Computed values

amorphous InGaZnO4 (cooled at 270 K/ps), O atom (bonded to 2 In and 1 Zn; 3.64 Å from the defect) at interstitial H (charge -1; as a hydroxyl; nearest metals Ga at 2.4 Å, In at 2.6 Å, In at 2.6 Å, Zn at 3.0 Å and Ga at 3.2 Å)
functional: r2SCAN
remark: not checked against measurements; a learned potential made the glass; it may ionize in a larger cell; metals trap two of the electrons, and in HSE06 such forms are almost never as stable as charge +1; includes a lasting rearrangement of the glass; without the cell's charged background, about 0.2 eV higher per unit of positive charge; with the core hole its sign may differ
initial-state O 1s binding energy relative to the average for oxygen in the defect-free film: -0.29 eV
initial-state oxygen 1s core-electron binding energy minus that of the same atom without the defect: 0.24 eV